Simulation summary

compound & symmetry & system & method & result \\
\hline
orthorhombic Co5Fe (010) & Cmmm & thickness t = 15.8 Å & hybrid DFT (HSE06) & workfunction 4.19 eV \\
tetragonal Al5NiHf & P4/mmm & Zr incorporated on the Hf sublattice, 1 out of 4 & DFT (r2SCAN) & ΔE_sub -0.40 eV \\